Computed values

a collision-limit estimate on PBE0-D3(BJ) predicts that the gas-phase reaction Li(dmap) → Li + dmap (dmap: 1-dimethylamino-2-propoxo) (remark: not checked against measurements) has a log₁₀ of the upper-bound high-pressure-limit rate coefficient in s⁻¹ at 200 °C of -25.2, a log₁₀ of the upper-bound high-pressure-limit rate coefficient in s⁻¹ at 300 °C of -17.8 and a log₁₀ of the upper-bound high-pressure-limit rate coefficient in s⁻¹ at 400 °C of -12.6.